Calculated properties

r²SCAN+rVV10 run on KGdSiTe4 (space group P2_1) finished: Gd spin moment magnitude (with SOC) = 7.02 μB, total spin magnetic moment with spin-orbit coupling = 6.98 μB per formula unit
r2SCAN run on CsSr2PuO5 (space group Immm) finished: Pu spin moment magnitude (with SOC) = 2.61 μB
r2SCAN run on Tl6PuO12 (space group R-3) finished: Pu spin moment magnitude (with SOC) = 1.18 μB, total spin magnetic moment with spin-orbit coupling = 1.18 μB per formula unit
r²SCAN+U run on Rb2InNpBr6 (space group P2_1/c) finished: Np spin moment magnitude (with SOC) = 3.65 μB, total spin magnetic moment with spin-orbit coupling = 3.88 μB per formula unit
r²SCAN+rVV10 run on K3CrPu2Te6 (space group C2/m) finished: Cr spin moment magnitude (with SOC) = 3.37 μB, Pu spin moment magnitude (with SOC) = 4.77 μB, total spin magnetic moment with spin-orbit coupling = 12.74 μB per formula unit
r²SCAN+rVV10 run on RaAgAmTe3 (space group Cmcm) finished: Am spin moment magnitude (with SOC) = 6.03 μB
r²SCAN+U run on SrCrAmO4 (space group I4mm) finished: Cr spin moment magnitude (with SOC) = 2.29 μB, Am spin moment magnitude (with SOC) = 5.19 μB
r2SCAN run on GdPuMn2As2O2 (space group P4mm) finished: Gd spin moment magnitude (with SOC) = 6.81 μB, Pu spin moment magnitude (with SOC) = 4.15 μB, Mn spin moment magnitude (with SOC) = 3.80 μB, total spin magnetic moment with spin-orbit coupling = 2.14 μB per formula unit
r2SCAN run on CaCe2PdPt2Pb3 (space group Amm2) finished: Ce spin moment magnitude (with SOC) = 0.89 μB
r²SCAN+rVV10 run on VTe3 (space group P21/c) finished: V spin moment magnitude (with SOC) = 1.93 μB
r²SCAN+U run on FeCm3O6 (space group Cmc2_1) finished: Fe spin moment magnitude (with SOC) = 3.70 μB, magnitude of the Cm spin magnetic moment with spin-orbit coupling = 6.14 μB
r2SCAN run on EuBi2O4Br (space group P4/mmm) finished: Eu spin moment magnitude (with SOC) = 5.97 μB
r2SCAN run on MnIr5 (space group Cm) finished: Mn spin moment magnitude (with SOC) = 3.59 μB
r2SCAN run on Hf2CoGa (space group P2_1/m) finished: Co spin moment magnitude (with SOC) = 0.91 μB
r2SCAN run on RbBa2PuO6 (space group P2_1/c) finished: Pu spin moment magnitude (with SOC) = 1.08 μB, total spin magnetic moment with spin-orbit coupling = 0.97 μB per formula unit
r²SCAN+U run on CuMnAu2O6 (space group C2/c) finished: Cu spin moment magnitude (with SOC) = 0.61 μB, Mn spin moment magnitude (with SOC) = 2.77 μB